| compound | space group | theory | incompressibility [GPa] |
|---|---|---|---|
| MgNa2GeTe4 | I-42m | PET-OMAD-S (machine-learned potential) | 22 |